Calculated properties

When TiNbCP in P-3m1, #164 is calculated with r2SCAN, the partial DOS of Ti 3d states at E_F per eV and Ti atom is 0.44, the partial DOS of Nb 4d states at E_F per eV and Nb atom is 0.27, the partial DOS of C 2p states at E_F per eV and C atom is 0.035 and the partial DOS of P 3p states at E_F per eV and P atom is 0.068.
We ran r2SCAN on Ag7MgF12 in R-3, #148 and found that its partial DOS of Ag 4d states at E_F per eV and Ag atom is 0.55 and its partial DOS of F 2p states at E_F per eV and F atom is 0.15.
When Ca15NiIr4O24 in C2 is calculated with r²SCAN+U, the partial DOS of Ca 3d states at E_F per eV and Ca atom is 0.022, the partial DOS of Ni 3d states at E_F per eV and Ni atom is 0.019, the partial DOS of Ir 5d states at E_F per eV and Ir atom is 1.18 and the partial DOS of O 2p states at E_F per eV and O atom is 0.13.
When TiRhPdAl in I-4m2 is calculated with r2SCAN, the partial DOS of Ti 3d states at E_F per eV and Ti atom is 0.51, the partial DOS of Rh 4d states at E_F per eV and Rh atom is 0.22, the partial DOS of Pd 4d states at E_F per eV and Pd atom is 0.18 and the partial DOS of Al 3p states at E_F per eV and Al atom is 0.19.
When LaAu2GaAl in P4/nmm, #129 is calculated with r2SCAN, the partial DOS of La 5d states at E_F per eV and La atom is 0.98, the partial DOS of La 4f states at E_F per eV and La atom is 0.10, the partial DOS of Au 5d states at E_F per eV and Au atom is 0.12, the partial DOS of Ga 4s states at E_F per eV and Ga atom is 0.061, the partial DOS of Ga 4p states at E_F per eV and Ga atom is 0.63 and the partial DOS of Al 3p states at E_F per eV and Al atom is 0.38.
When Cr2Pd9In in P4/mmm, #123 is calculated with r2SCAN, the partial DOS of Cr 3d states at E_F per eV and Cr atom is 1.47, the partial DOS of Pd 4d states at E_F per eV and Pd atom is 0.94, the partial DOS of In 5s states at E_F per eV and In atom is 0.12 and the partial DOS of In 5p states at E_F per eV and In atom is 0.16.
We ran r2SCAN on La2Pd3Si2 in C2/m, #12 and found that its partial DOS of La 5d states at E_F per eV and La atom is 0.79, its partial DOS of La 4f states at E_F per eV and La atom is 0.070, its partial DOS of Pd 4d states at E_F per eV and Pd atom is 0.18 and its partial DOS of Si 3p states at E_F per eV and Si atom is 0.38.
When YbMnGe in Pnma, #62 is calculated with r2SCAN, the partial DOS of Yb 5d states at E_F per eV and Yb atom is 0.17, the partial DOS of Yb 4f states at E_F per eV and Yb atom is 1.32, the partial DOS of Mn 3d states at E_F per eV and Mn atom is 0.19, the partial DOS of Ge 4s states at E_F per eV and Ge atom is 0.004 and the partial DOS of Ge 4p states at E_F per eV and Ge atom is 0.10.
We ran r2SCAN on Ti4AuAlN2 in P-6m2, #187 and found that its partial DOS of Ti 3d states at E_F per eV and Ti atom is 0.82, its partial DOS of Au 5d states at E_F per eV and Au atom is 0.13, its partial DOS of Al 3p states at E_F per eV and Al atom is 0.13 and its partial DOS of N 2p states at E_F per eV and N atom is 0.036.
When Ba3Zn4Al4 in I-43m, #217 is calculated with r2SCAN, the partial DOS of Ba 5d states at E_F per eV and Ba atom is 0.75, the partial DOS of Zn 3d states at E_F per eV and Zn atom is 0.014 and the partial DOS of Al 3p states at E_F per eV and Al atom is 0.51.
We ran r2SCAN on Sr2Pt4Zn3Sn in P-4m2, #115 and found that its partial DOS of Sr 4d states at E_F per eV and Sr atom is 0.31, its partial DOS of Pt 5d states at E_F per eV and Pt atom is 0.19, its partial DOS of Zn 3d states at E_F per eV and Zn atom is 0.008, its partial DOS of Sn 5s states at E_F per eV and Sn atom is 0.058 and its partial DOS of Sn 5p states at E_F per eV and Sn atom is 0.63.
When PtTe2Se2 in C2/m is calculated with r²SCAN+rVV10, the partial DOS of Pt 5d states at E_F per eV and Pt atom is 0.19, the partial DOS of Te 5s states at E_F per eV and Te atom is 0.016, the partial DOS of Te 5p states at E_F per eV and Te atom is 0.22 and the partial DOS of Se 4p states at E_F per eV and Se atom is 0.19.
We ran r2SCAN on Ta3GaSi in Cmmm and found that its partial DOS of Ta 5d states at E_F per eV and Ta atom is 0.41, its partial DOS of Ga 4s states at E_F per eV and Ga atom is 0.006, its partial DOS of Ga 4p states at E_F per eV and Ga atom is 0.093 and its partial DOS of Si 3p states at E_F per eV and Si atom is 0.050.
When pyrochlore Eu2Pt2O7 is calculated with r2SCAN, the partial DOS of Eu 5d states at E_F per eV and Eu atom is 0.014, the partial DOS of Eu 4f states at E_F per eV and Eu atom is 1.74, the partial DOS of Pt 5d states at E_F per eV and Pt atom is 0.26 and the partial DOS of O 2p states at E_F per eV and O atom is 0.13.
We ran r2SCAN on MnPd5Sb in P4/mmm, #123 and found that its partial DOS of Mn 3d states at E_F per eV and Mn atom is 0.15, its partial DOS of Pd 4d states at E_F per eV and Pd atom is 0.15, its partial DOS of Sb 5s states at E_F per eV and Sb atom is 0.051 and its partial DOS of Sb 5p states at E_F per eV and Sb atom is 0.34.
We ran r2SCAN on Sc2CoAgC in P4/mmm, #123 and found that its partial DOS of Sc 3d states at E_F per eV and Sc atom is 0.39, its partial DOS of Co 3d states at E_F per eV and Co atom is 0.42, its partial DOS of Ag 4d states at E_F per eV and Ag atom is 0.036 and its partial DOS of C 2p states at E_F per eV and C atom is 0.091.
When CrPd5Bi in P4/mmm, #123 is calculated with r2SCAN, the partial DOS of Cr 3d states at E_F per eV and Cr atom is 1.88, the partial DOS of Pd 4d states at E_F per eV and Pd atom is 0.47, the partial DOS of Bi 6s states at E_F per eV and Bi atom is 0.088 and the partial DOS of Bi 6p states at E_F per eV and Bi atom is 0.33.
When SrPdZn in P63/mmc, #194 is calculated with r2SCAN, the partial DOS of Sr 4d states at E_F per eV and Sr atom is 0.43, the partial DOS of Pd 4d states at E_F per eV and Pd atom is 0.12 and the partial DOS of Zn 3d states at E_F per eV and Zn atom is 0.006.
When Zr6NiSn2H10 in P-62c, #190 is calculated with r2SCAN, the partial DOS of Zr 4d states at E_F per eV and Zr atom is 1.00, the partial DOS of Ni 3d states at E_F per eV and Ni atom is 0.54, the partial DOS of Sn 5s states at E_F per eV and Sn atom is 0.026, the partial DOS of Sn 5p states at E_F per eV and Sn atom is 0.26 and the partial DOS of H 1s states at E_F per eV and H atom is 0.020.
When CaMg4In15 in P4/mmm is calculated with r2SCAN, the partial DOS of Ca 3d states at E_F per eV and Ca atom is 0.40, the partial DOS of In 5s states at E_F per eV and In atom is 0.12 and the partial DOS of In 5p states at E_F per eV and In atom is 0.33.
We ran r2SCAN on ZrTi3N4 in Cmmm, #65 and found that its partial DOS of Zr 4d states at E_F per eV and Zr atom is 0.37, its partial DOS of Ti 3d states at E_F per eV and Ti atom is 0.82 and its partial DOS of N 2p states at E_F per eV and N atom is 0.11.
We ran r2SCAN on Ba3RhZn3 in C2/m, #12 and found that its partial DOS of Ba 5d states at E_F per eV and Ba atom is 0.74, its partial DOS of Rh 4d states at E_F per eV and Rh atom is 0.39 and its partial DOS of Zn 3d states at E_F per eV and Zn atom is 0.006.
We ran r2SCAN on Hf2VPd4As4 in Pm, #6 and found that its partial DOS of Hf 5d states at E_F per eV and Hf atom is 0.28, its partial DOS of V 3d states at E_F per eV and V atom is 1.06, its partial DOS of Pd 4d states at E_F per eV and Pd atom is 0.17, its partial DOS of As 4s states at E_F per eV and As atom is 0.011 and its partial DOS of As 4p states at E_F per eV and As atom is 0.15.
We ran r2SCAN on ScMg3Pd2 in Pmc21, #26 and found that its partial DOS of Sc 3d states at E_F per eV and Sc atom is 1.17 and its partial DOS of Pd 4d states at E_F per eV and Pd atom is 0.12.
When Y6AuC3 in P21/m, #11 is calculated with r2SCAN, the partial DOS of Y 4d states at E_F per eV and Y atom is 0.67, the partial DOS of Au 5d states at E_F per eV and Au atom is 0.053 and the partial DOS of C 2p states at E_F per eV and C atom is 0.11.
When Ag2BiTeO6 in R-3, #148 is calculated with r2SCAN, the partial DOS of Ag 4d states at E_F per eV and Ag atom is 0.57, the partial DOS of Bi 6s states at E_F per eV and Bi atom is 0.42, the partial DOS of Bi 6p states at E_F per eV and Bi atom is 0.006, the partial DOS of Te 5s states at E_F per eV and Te atom is 0.006, the partial DOS of Te 5p states at E_F per eV and Te atom is 0.037 and the partial DOS of O 2p states at E_F per eV and O atom is 0.44.
We ran r2SCAN on HfMo4 in C2/m, #12 and found that its partial DOS of Hf 5d states at E_F per eV and Hf atom is 0.51 and its partial DOS of Mo 4d states at E_F per eV and Mo atom is 0.43.
When SrMn4P2 in Cmmm is calculated with r2SCAN, the partial DOS of Sr 4d states at E_F per eV and Sr atom is 0.11, the partial DOS of Mn 3d states at E_F per eV and Mn atom is 0.50 and the partial DOS of P 3p states at E_F per eV and P atom is 0.11.
When BaPd2Al2 in I4/mmm, #139 is calculated with r2SCAN, the partial DOS of Ba 5d states at E_F per eV and Ba atom is 0.48, the partial DOS of Pd 4d states at E_F per eV and Pd atom is 0.20 and the partial DOS of Al 3p states at E_F per eV and Al atom is 0.48.
When NbNi15Al4 in P4/mmm, #123 is calculated with r2SCAN, the partial DOS of Nb 4d states at E_F per eV and Nb atom is 0.19, the partial DOS of Ni 3d states at E_F per eV and Ni atom is 0.51 and the partial DOS of Al 3p states at E_F per eV and Al atom is 0.12.
We ran r2SCAN on FeIrP in F-43m, #216 and found that its partial DOS of Fe 3d states at E_F per eV and Fe atom is 0.97, its partial DOS of Ir 5d states at E_F per eV and Ir atom is 0.43 and its partial DOS of P 3p states at E_F per eV and P atom is 0.14.
We ran r2SCAN on La2NiRhSn4 in Amm2 and found that its partial DOS of La 5d states at E_F per eV and La atom is 0.55, its partial DOS of La 4f states at E_F per eV and La atom is 0.092, its partial DOS of Ni 3d states at E_F per eV and Ni atom is 0.54, its partial DOS of Rh 4d states at E_F per eV and Rh atom is 0.43, its partial DOS of Sn 5s states at E_F per eV and Sn atom is 0.038 and its partial DOS of Sn 5p states at E_F per eV and Sn atom is 0.26.